Calculations on the band of the bend of GeH bonded to Cl and two Si (the higher in wavenumber of 2 such; one mode per cell) at the reacting site before the step Cl* + H* → HCl(g) (with one atom from each of two neighbouring top atoms that aren't dimerised (GeH-Cl and GeH-H); each site atom also has an outer H) on H/Si(001)-(2×1) (fully covered apart from the reacting sites) (cell covering 2.4 square nanometres) with r²SCAN+rVV10 yield a harmonic wavenumber of 707 cm-1 and a harmonic wavenumber with D in place of H of 507 cm-1.
Calculations on the band of the rock of CH3 bonded to C (mixed with the rock of CH2 bonded to C and N; the 4th highest in wavenumber of 4 such; 2 modes per cell) at the reacting site after the step N-H* + Hf(NEtMe)4 → N-Hf(NEtMe)3* + HNEtMe on SiO$_{2}$(101) (α-cristobalite, 4.9 NH$_{2}$/nm²) (cell covering 1.6 square nanometres) with rev-vdW-DF2 (remark: such values missed their lab check in r2SCAN+rVV10; one of several forms of this termination; the product may have lower forms) yield a harmonic wavenumber (intensity-weighted mean) of 774 cm-1.